[r²SCAN+rVV10] intermetallic Sr2RhGa [R3m, no. 160]: average volume per atom = 32.4 Å³ per atom
[r²SCAN+rVV10] Sn4AsTe3 [P4/mmm, no. 123]: shear modulus μ = 22.7 GPa, Young's modulus = 59.3 GPa, transverse contraction ratio = 0.31, density = 6.57 g cm⁻³, incompressibility K = 50.6 GPa, universal anisotropy = 2.7